formula, system, functional, remark, result
PbCl₂⁺ formation from gas-phase PbCl₃ (e⁻ + PbCl₃ → PbCl₂⁺ + Cl + 2e⁻), -, B2GP-PLYP-D3(BJ)//ωB97X-D3(BJ), not checked against measurements, 0 K thermochemical limit for the reaction 10.94 eV
pristine amorphous HfO₂, "MoCl5 adsorbed, 1.19 nm² cell, gas at 10 Pa", transition-state theory on r2SCAN+rVV10, one patch of a glass that a learned potential made, "log10 θ_mol,eq (fractional, non-reactive) at 250 °C 0.0"